Computed values

[SevenNet-0 (machine-learned potential)] InGa2AlO6 [R3], +1% biaxial strain in the (0001) plane: energy difference ΔE with respect to the unstrained lattice = 2.516 meV per atom, average in-plane stress (tensile positive) = 3.839 GPa
[PBE] GaScO3 [R3c], +0.8% uniaxial strain along [11-20]: energy difference ΔE with respect to the unstrained lattice = 0.417 meV per atom, applied uniaxial stress (σ > 0 for tension) = 1.669 GPa